Simulation summary

[HSE06] 4H-silicon carbide, Ir_Si defect, 4H polytype, charge -2, spin 3/2, on the hexagonal site of Si, about C3v symmetry, nucleus: C with 4 Si at 1.88 to 1.90 Å, 4.77 Å from the atom with the most spin, mean of 3 alike: smallest-magnitude principal value of the ¹³C hyperfine tensor = 5.93 MHz, intermediate-magnitude principal value of the ¹³C hyperfine tensor = 5.97 MHz, largest-magnitude principal value of the ¹³C hyperfine tensor = 8.06 MHz, core polarisation term of the ¹³C isotropic HFCC = -0.52 MHz
[HSE06] carbon in Fd-3m, nearest-neighbor O_C–Mg_C pair, charge -1, spin 1/2, about Cs symmetry, nucleus: C with 4 C at 1.53 to 1.55 Å, 2.34 Å from the atom with the most spin: smallest-magnitude principal value of the ¹³C hyperfine tensor = 23.3 MHz, intermediate-magnitude principal value of the ¹³C hyperfine tensor = 24.0 MHz, largest-magnitude principal value of the ¹³C hyperfine tensor = 32.8 MHz, core polarisation term of the ¹³C isotropic HFCC = -2.38 MHz